Crystal  Symmetry  System  Functional  Result
AgNaS  No. 194  -  r2SCAN0  computed Eg (direct) 1.930 eV
ZrWTiN2  Cc  -  PBEsol  computed Eg 0.00 eV
CrMo2Rh6Pt3  C2/m  -  r2SCAN  net magnetization 0.28 Bohr magnetons per atom
Cs3FI2  No. 164  -  DD-r2SCANH  computed Eg (direct) 6.349 eV
PtSrGe3  No. 107  +3.6% [001] uniaxial strain  PBEsol  mean density of states in a window of roughly ±0.2 eV centred on EF 0.308 states/eV per atom; E_strain 6.310 meV per atom; uniaxial tensile stress (negative in compression) 2.986 GPa
CoYH6  No. 166  -  HSE06  mean atomic volume 7.3 Å3/atom
MgCd2Zn3S6  Cm  -  PBEsol  computed Eg (direct) 1.628 eV
Co3NiRu4  Im-3m  -  WC  net magnetization 0.66 Bohr magnetons per atom